Calculated properties

hcp Sn (P6₃/mmc, no. 194) by r2SCAN+SOC (remark: doubtful: it includes the strain energy of another functional's geometry) → E − E(diamond structure) 233.8 meV/atom